Task: estimate the r²SCAN+rVV10 result for orthorhombic Tm2Te3 [Fddd].
Answer: ΔEf -1.64 eV atom⁻¹

Task: estimate the r²SCAN+rVV10 result for double perovskite Cs2AgAsBr6.
Answer: ΔEf -1.16 eV atom⁻¹

Q: What does r²SCAN+U give for orthorhombic Sr2CoRhO5 [Cmc21]?
A: The ΔEf is -2.03 eV atom⁻¹.

Q: What does DFT-r2SCAN give for orthorhombic RuRh6Pt5 [Immm]?
A: The ΔEf is -0.03 eV atom⁻¹.

Task: estimate the r²SCAN+rVV10 result for TlCu2SnBr8 [P-1].
Answer: ΔEf -0.61 eV atom⁻¹

Task: estimate the DFT-r2SCAN result for hexagonal Re3Pd [P63/mmc].
Answer: ΔEf -0.06 eV atom⁻¹

Task: estimate the DFT-r2SCAN result for cubic CaRh2O4 [Fd-3m].
Answer: ΔEf -1.60 eV atom⁻¹

Task: estimate the DFT-r2SCAN result for monoclinic RaV12S16 [Cm].
Answer: ΔEf -1.38 eV atom⁻¹